Calculated properties

According to DFT (LDA), Pb₃HfTi₂O₉ (Pm, No. 6) (remark: doubtful: it includes the strain energy of another functional's geometry) has an E_f of -2.7 eV per atom. According to DFT-PBE, CdZnAl₄O₈ (F4̄3m, No. 216) has an E_f of -2.5 eV per atom. According to PET-OMat-S+D3(BJ) (machine-learned potential), InB₃N₄ (Imm2, No. 44) has an E_f of -0.1 eV per atom. At the PET-MAD-S 1.6 (machine-learned potential) level, SrCa₃Zn₂N₄ (Amm2, No. 38) shows an E_f of -0.8 eV per atom. At the PET-OMAD-S (machine-learned potential) level, CsZn₄As₃ (P4/mmm, No. 123) shows an E_f of -0.3 eV per atom. According to vdW-DF, CdHgI₄ (P4̄m2, No. 115) has an E_f of -0.8 eV per atom. According to PBE+D3, LiInO₂ (R3̄m, No. 166) (remark: doubtful: it includes the strain energy of another functional's geometry) has an E_f of -1.8 eV per atom. According to MACE-MPA-0 (machine-learned potential), Pb₂HfTaO₆ (P4/mmm, No. 123) has an E_f of -2.5 eV per atom. According to DFT-PBEsol, LaRhSn3 (I4mm) has an E_f of -0.7 eV per atom. According to PW91, TaSbO5 (I4mm) has an E_f of -1.8 eV per atom. Experimentally, HfSiO4 (hafnon (zircon structure), I41/amd) has a formation enthalpy of -2050.6 kJ/mol (298 K, drop solution calorimetry). According to DFT-r2SCAN, HfSiO₄ (P4̄m2, No. 115) (remark: doubtful: it includes the strain energy of another functional's geometry) has an E_f of -2.9 eV per atom. At the DFT-PBE level, W4GaSe8 (F-43m) shows an E_f of -0.4 eV per atom. According to DFT-PBEsol, Mg₄AsCl₅ (P6̄2m, No. 189) has an E_f of -1.5 eV per atom. According to MACE-MPA-0 (machine-learned potential), Sr2RuSnO6 (Fm-3m) has an E_f of -2.1 eV per atom. According to rSCAN, CsRbZrBr3I3 (C2) (remark: doubtful: it includes the strain energy of another functional's geometry) has an E_f of -1.8 eV per atom. At the PET-OMAD-S (machine-learned potential) level, MoVN₂ (P4/mmm, No. 123) shows an E_f of -0.7 eV per atom.